Computed values

Ca<sub>3</sub>K<sub>2</sub>Si<sub>3</sub>O<sub>10</sub> [C2/c]
functional: r2SCAN
elastic stiffness C46: -12.2 GPa

CrBaF<sub>7</sub> [P2<sub>1</sub>/c]
functional: r2SCAN+U
elastic stiffness C44: 14.5 GPa
elastic stiffness C55: 16.2 GPa
elastic stiffness C66: 13.1 GPa
elastic stiffness C15: 4.3 GPa
elastic stiffness C25: -4.0 GPa
elastic stiffness C35: -1.1 GPa

C<sub>4</sub>H<sub>8</sub>B<sub>8</sub>N<sub>2</sub> [C2/c]
functional: r2SCAN+rVV10
elastic stiffness C11: 23.6 GPa
elastic stiffness C12: 5.6 GPa
elastic stiffness C13: 6.6 GPa
elastic stiffness C22: 15.8 GPa
elastic stiffness C23: 5.7 GPa
elastic stiffness C33: 14.7 GPa

Co<sub>2</sub>Ge [Pnma]
functional: r2SCAN
elastic stiffness C11: 282 GPa
elastic stiffness C12: 131 GPa
elastic stiffness C13: 137 GPa
elastic stiffness C22: 336 GPa
elastic stiffness C23: 168 GPa
elastic stiffness C33: 338 GPa

GaY<sub>4</sub>AsS<sub>2</sub> [P2/m]
functional: r2SCAN
elastic stiffness C44: 68.7 GPa
elastic stiffness C55: 64.7 GPa
elastic stiffness C66: 46.3 GPa
elastic stiffness C15: -12.4 GPa
elastic stiffness C25: 20.8 GPa
elastic stiffness C35: 1.2 GPa

AlScF<sub>6</sub> [Fm-3m]
functional: r2SCAN
elastic stiffness C11: 288 GPa
elastic stiffness C12: 28.7 GPa
elastic stiffness C44: 30.7 GPa

Ti<sub>3</sub>O<sub>8</sub>Se [P1]
functional: r2SCAN
elastic stiffness C44: 40.1 GPa
elastic stiffness C55: 42.7 GPa
elastic stiffness C66: 43.6 GPa
elastic stiffness C14: -0.4 GPa
elastic stiffness C15: -9.9 GPa
elastic stiffness C16: -2.6 GPa

Zn<sub>11</sub>PtZr [C2/m]
functional: r2SCAN
elastic stiffness C11: 175 GPa
elastic stiffness C12: 82.7 GPa
elastic stiffness C13: 83.6 GPa
elastic stiffness C22: 179 GPa
elastic stiffness C23: 89.6 GPa
elastic stiffness C33: 182 GPa

HoMn2Si2 (holmium manganese silicide) [I4/mmm, tetragonal]
functional: r2SCAN
elastic stiffness C11: 216 GPa
elastic stiffness C12: 110 GPa
elastic stiffness C13: 75.5 GPa
elastic stiffness C33: 231 GPa
elastic stiffness C44: 107 GPa
elastic stiffness C66: 123 GPa

Zn<sub>2</sub>Cu<sub>3</sub>Ca<sub>2</sub> [C2/m]
functional: r2SCAN
elastic stiffness C44: 45.4 GPa
elastic stiffness C55: 21.4 GPa
elastic stiffness C66: 12.3 GPa
elastic stiffness C15: -9.5 GPa
elastic stiffness C25: 10.4 GPa
elastic stiffness C35: 12.1 GPa

ZnPt<sub>3</sub>Ca<sub>2</sub>Si<sub>4</sub> [P-4m2]
functional: r2SCAN
elastic stiffness C11: 188 GPa
elastic stiffness C12: 68.2 GPa
elastic stiffness C13: 108 GPa
elastic stiffness C33: 202 GPa
elastic stiffness C44: 51.4 GPa
elastic stiffness C66: 27.5 GPa

Li(O2)4 [R-3m]
functional: r2SCAN+rVV10
elastic stiffness C11: 39.7 GPa
elastic stiffness C12: 14.2 GPa
elastic stiffness C13: 10.6 GPa
elastic stiffness C33: 61.2 GPa
elastic stiffness C44: 12.3 GPa
elastic stiffness C14: 0.5 GPa

Ga<sub>2</sub>Ni<sub>4</sub>Y<sub>2</sub>Sr [C2/m]
functional: r2SCAN
elastic stiffness C46: 12.5 GPa

Y<sub>6</sub>SiS<sub>5</sub> [C2/m]
functional: r2SCAN
elastic stiffness C44: 75.7 GPa
elastic stiffness C55: 75.9 GPa
elastic stiffness C66: 57.1 GPa
elastic stiffness C15: -25.7 GPa
elastic stiffness C25: 25.0 GPa
elastic stiffness C35: 0.2 GPa

MnScB<sub>4</sub> [Pbam]
functional: r2SCAN
elastic stiffness C44: 192 GPa
elastic stiffness C55: 193 GPa
elastic stiffness C66: 254 GPa

RhNi<sub>8</sub>Co<sub>2</sub> [C2/m]
functional: r2SCAN
elastic stiffness C44: 158 GPa
elastic stiffness C55: 80.7 GPa
elastic stiffness C66: 153 GPa
elastic stiffness C15: -20.1 GPa
elastic stiffness C25: -12.8 GPa
elastic stiffness C35: 29.4 GPa